Simulation summary

We ran r2SCAN on MgZr2N in R-3m and found that its rms displacement along one axis at 298 K (Mg) is 0.102 Å, its rms displacement along one axis at 298 K (Zr) is 0.067 Å and its rms displacement along one axis at 298 K (N) is 0.074 Å.
We ran r2SCAN on LiNaS in P4/nmm and found that its rms displacement along one axis at 298 K (Na) is 0.136 Å, its rms displacement along one axis at 298 K (Li) is 0.118 Å and its rms displacement along one axis at 298 K (S) is 0.098 Å.